ωB97M-V/SMD//B3LYP-D4 predicts that the first intermediate in the aqueous cleavage of the Si-O bond of Si(OH)3-OZr(OH)3 (a cluster model of a silicate of Zr) by HF with H3O⁺ (3 further explicit waters, etchant at 1 mol/L, its parts already together, associative path; at this point: adduct) has a Si-O Wiberg bond order (bond to the leaving group) of 0.57, an intrinsic atomic orbital charge on the central Si of 1.90 e, an intrinsic atomic orbital charge on the leaving O of -0.87 e and a Si-F Wiberg bond order (new bond) of 0.48. ωB97M-V/SMD//B3LYP-D4 gives the first intermediate in the aqueous cleavage of the Si-O bond of SiF2-O in the ring SiF2O(SiH2O)3 (a cluster model of SiO2) by HF2⁻ (3 further explicit waters, etchant at 1 mol/L, associative path; at this point: adduct) a Si-O Wiberg bond order (bond to the leaving group) of 0.66, an intrinsic atomic orbital charge on the central Si of 1.99 e and an intrinsic atomic orbital charge on the leaving O of -1.00 e. ωB97M-V/SMD//B3LYP-D4 gives the third intermediate in the aqueous cleavage of the Si-O bond of Si(NHSiH3)2(OH)-OSiH3 (a cluster model of silicon oxynitride) by acid hydrolysis with H3O⁺ (3 further explicit waters, etchant at 1 mol/L, associative path; at this point: adduct) a Si-O Wiberg bond order (bond to the leaving group) of 0.59, an intrinsic atomic orbital charge on the central Si of 1.78 e and an intrinsic atomic orbital charge on the leaving O of -1.02 e. ωB97M-V/SMD//B3LYP-D4 gives the first transition state encountered when aqueous F⁻ breaks the Si-O bond of Si(OH)F2-OSiH3 (a cluster representing SiO2) (no further explicit waters, etchant at 1 mol/L, associative path; at this point: Si-F forms and H transfer) a Si-O Wiberg bond order (bond to the leaving group) of 0.75, an intrinsic atomic orbital charge on the central Si of 2.04 e, an intrinsic atomic orbital charge on the leaving O of -1.02 e and a Si-F Wiberg bond order (forming bond) of 0.11. ωB97M-V/SMD//B3LYP-D4 predicts that the second transition state in the aqueous cleavage of the Si-O bond of Si(OH)-O at a corner of the prism Si6O9, on the edge between its two triangles, whose other corners bear H (a cluster model of SiO2) by H3PO4 (3 further explicit waters, etchant at 1 mol/L, associative path; at this point: Si-O breaks and 2 H transfers) has a Si-O Wiberg bond order (bond to the leaving group) of 0.35, an intrinsic atomic orbital charge on the central Si of 1.87 e and an intrinsic atomic orbital charge on the leaving O of -0.90 e. ωB97M-V/SMD//B3LYP-D4 gives the first transition state in the aqueous cleavage of the Si-O bond of Si(OH)3-OGe(OH)3 (a cluster model of SiGe's oxide) by acid hydrolysis with H3O⁺ (3 further explicit waters, etchant at 1 mol/L, associative path; at this point: Si-O forms and H transfer) a Si-O Wiberg bond order (bond to the leaving group) of 0.49, an intrinsic atomic orbital charge on the central Si of 1.89 e, an intrinsic atomic orbital charge on the leaving O of -0.85 e and a Si-O Wiberg bond order (forming bond) of 0.32. ωB97M-V/SMD//B3LYP-D4 predicts that the intermediate for Si-O bond breaking in wet etching of SiO2 by aqueous OH⁻ (cluster model Si(OH)3-OSiH3) (2 further explicit waters, etchant at 1 mol/L, associative path; at this point: adduct) has a Si-O Wiberg bond order (bond to the leaving group) of 0.54, an intrinsic atomic orbital charge on the central Si of 1.86 e and an intrinsic atomic orbital charge on the leaving O of -1.05 e. ωB97M-V/SMD//B3LYP-D4 predicts that the third transition state in the aqueous cleavage of the Si-O bond of Si(OSiH3)2(OH)-OSiH3 (a cluster model of SiO2) by two HF (3 further explicit waters, etchant at 1 mol/L, its parts already together, associative path; at this point: Si-O breaks) has a Si-O Wiberg bond order (bond to the leaving group) of 0.22, an intrinsic atomic orbital charge on the central Si of 1.94 e and an intrinsic atomic orbital charge on the leaving O of -0.86 e. ωB97M-V/SMD//B3LYP-D4 gives the first transition state in the aqueous cleavage of the Si-O bond of Si(OSiH3)(OH)2-OSiH3 (a cluster model of SiO2) by HF with acetic acid (3 further explicit waters, etchant at 1 mol/L, its parts already together, associative path; at this point: Si-F forms) a Si-O Wiberg bond order (bond to the leaving group) of 0.72, an intrinsic atomic orbital charge on the central Si of 1.91 e, an intrinsic atomic orbital charge on the leaving O of -1.01 e and a Si-F Wiberg bond order (forming bond) of 0.20. ωB97M-V/SMD//B3LYP-D4 predicts that the first intermediate in the aqueous cleavage of the Si-O bond of Si(OH)3-OSn(OH)3 (a cluster model of a silicate of Sn) by F⁻ (3 further explicit waters, etchant at 1 mol/L, associative path; at this point: adduct) has a Si-O Wiberg bond order (bond to the leaving group) of 0.64, an intrinsic atomic orbital charge on the central Si of 1.90 e, an intrinsic atomic orbital charge on the leaving O of -1.08 e and a Si-F Wiberg bond order (new bond) of 0.46. ωB97M-V/SMD//B3LYP-D4 predicts that the transition state in the aqueous cleavage of the Si-O bond of Si(CH3)-O at a corner of the cage Si4O6, whose other corners bear H (a cluster model of a low-k organosilicate) by acid hydrolysis with H3O⁺ (3 further explicit waters, etchant at 1 mol/L, direct path with no adduct; at this point: Si-O forms, Si-O breaks and 2 H transfers) has a Si-O Wiberg bond order (bond to the leaving group) of 0.38, an intrinsic atomic orbital charge on the central Si of 1.76 e, an intrinsic atomic orbital charge on the leaving O of -0.91 e and a Si-O Wiberg bond order (forming bond) of 0.40. ωB97M-V/SMD//B3LYP-D4 predicts that the second transition state in the aqueous cleavage of the Si-O bond of Si(CH3)(OH)2-OH (a cluster model of a low-k organosilicate) by F⁻ (3 further explicit waters, etchant at 1 mol/L, associative path; at this point: Si-O breaks and H transfer) has a Si-O Wiberg bond order (bond to the leaving group) of 0.18, an intrinsic atomic orbital charge on the central Si of 1.85 e and an intrinsic atomic orbital charge on the leaving O of -0.92 e. ωB97M-V/SMD//B3LYP-D4 gives the second transition state in the aqueous cleavage of the Si-O bond of Si(C3H7)(OH)2-OSiH3 (a cluster model of a low-k film or a silane's monolayer) by HF2⁻ (3 further explicit waters, etchant at 1 mol/L, associative path; at this point: Si-O breaks and H transfer) a Si-O Wiberg bond order (bond to the leaving group) of 0.20, an intrinsic atomic orbital charge on the central Si of 1.84 e and an intrinsic atomic orbital charge on the leaving O of -0.91 e. ωB97M-V/SMD//B3LYP-D4 gives the first transition state in the aqueous cleavage of the Si-O bond of Si(OH)3-OB(OH)3⁻ (a cluster model of borosilicate glass) by H3PO4 (3 further explicit waters, etchant at 1 mol/L, associative path; at this point: Si-O forms) a Si-O Wiberg bond order (bond to the leaving group) of 0.68, an intrinsic atomic orbital charge on the central Si of 1.88 e, an intrinsic atomic orbital charge on the leaving O of -0.88 e and a Si-O Wiberg bond order (forming bond) of 0.26. ωB97M-V/SMD//B3LYP-D4 predicts that the first intermediate in the aqueous cleavage of the Si-O bond of Si(OH)3-OSiH3 (a cluster model of SiO2) by water (helped by H2SO4) (3 further explicit waters, etchant at 1 mol/L, its parts already together, associative path; at this point: adduct) has a Si-O Wiberg bond order (bond to the leaving group) of 0.41, an intrinsic atomic orbital charge on the central Si of 1.89 e and an intrinsic atomic orbital charge on the leaving O of -0.86 e. ωB97M-V/SMD//B3LYP-D4 gives the second transition state for hydrolysis of the Si–O bond in the SiO2 cluster model Si(OH)3-OSiH3 in water (1 further explicit water, in pure water, associative path; at this point: Si-O breaks and 2 H transfers) a Si-O Wiberg bond order (bond to the leaving group) of 0.49, an intrinsic atomic orbital charge on the central Si of 1.87 e and an intrinsic atomic orbital charge on the leaving O of -1.01 e.